First-principles data

LDA predicts that Ca2MgRh2(100) in P4/mbm, tetragonal (10.4 Å thick film) (remark: doubtful: it includes the strain energy of another functional's geometry) has a surface energy of 1.32 J/m².
PET-OMat-S (machine-learned potential) predicts that Zn4SSe3(11-20) in P3m1, trigonal (7.9 Å thick film) has a surface energy of 0.26 J/m².
PET-MAD-S 1.6 (machine-learned potential) predicts that Ta5NbW6(001) in Immm, orthorhombic (20.4 Å thick film) has a surface energy of 3.03 J/m².
PET-OMat-S (machine-learned potential) gives Ti6Ni7(10-11) in R-3m, rhombohedral (12.1 Å thick film) a surface energy of 2.24 J/m².
PBEsol predicts that the (11-20) surface of InAl2 in P-3m1 (4.5 Å film) has a surface energy of 0.75 J/m².
r²SCAN gives Au4Ag3In2(100) in C2/m, monoclinic (8.8 Å thick film) a surface energy of 0.87 J/m².
HSE06 predicts that Cu2AlTeSe2(100) in Cmc21, orthorhombic (11.8 Å thick film) (remark: doubtful: it includes the strain energy of another functional's geometry) has a surface energy of 0.25 J/m².
HSE06 gives NbPd2(110) in I4/mmm, tetragonal (4.7 Å thick film) (remark: doubtful: it includes the strain energy of another functional's geometry) a surface energy of 1.85 J/m².
HISS predicts that Sc2Zr3Ni2(110) in C2/m, monoclinic (9.3 Å thick film) (remark: doubtful: it includes the strain energy of another functional's geometry) has a surface energy of 1.76 J/m².
PET-MAD-S 1.6 (machine-learned potential) predicts that Ta4Nb5Rh(110) in P4/mmm, tetragonal (9.2 Å thick film) has a surface energy of 2.35 J/m².
LDA gives NbV4W5(110) in P4/mmm, tetragonal (6.5 Å thick film) (remark: doubtful: it includes the strain energy of another functional's geometry) a surface energy of 3.53 J/m².
TPSS gives Cd2SeTe(010) in Pmn21, orthorhombic (8.9 Å thick film) (remark: doubtful: it includes the strain energy of another functional's geometry) a surface energy of 0.18 J/m².
r²SCAN predicts that CoAlGe(100) in P4/nmm, tetragonal (7.8 Å thick film) has a surface energy of 1.63 J/m².
PBEsol gives SrMgSn(001) in Pnma, orthorhombic (4.4 Å thick film) a surface energy of 0.66 J/m².
LDA gives Ni2AuInSb(11-20) in P3m1, trigonal (4.2 Å thick film) (remark: doubtful: it includes the strain energy of another functional's geometry) a surface energy of 1.34 J/m².
r2SCAN+rVV10 gives the (110) surface of V4MoMn5 in P4/mmm (4.0 Å film) (remark: doubtful: it includes the strain energy of another functional's geometry) a surface energy of 3.48 J/m².
SG4 predicts that SrBe2N2(100) in I4/mcm, tetragonal (11.2 Å thick film) has a surface energy of 2.27 J/m².
PBEsol gives the (101) surface of MnFeAl4 in P4/mmm (5.6 Å film) (remark: doubtful) a surface energy of 2.30 J/m².
HSE06 predicts that VPd5Au2(100) in I4/mmm, tetragonal (5.9 Å thick film) (remark: doubtful: it includes the strain energy of another functional's geometry) has a surface energy of 1.15 J/m².
LDA gives Ti2Ag(100) in I4/mmm, tetragonal (5.8 Å thick film) (remark: doubtful: it includes the strain energy of another functional's geometry) a surface energy of 2.14 J/m².
PBEsol predicts that ZrTiSn(100) in I4/mmm, tetragonal (7.9 Å thick film) has a surface energy of 1.97 J/m².
PET-MAD-S 1.6 (machine-learned potential) gives the (010) surface of YSc2Hf3N6 in C2/m (9.6 Å film) a surface energy of 3.14 J/m².
PBEsol gives the (010) surface of Na4GaI5 in C2/m (9.1 Å film) a surface energy of 0.21 J/m².
mBEEF predicts that Mg2Ag2In(100) in P4/mbm, tetragonal (11.3 Å thick film) (remark: doubtful: it includes the strain energy of another functional's geometry) has a surface energy of 0.85 J/m².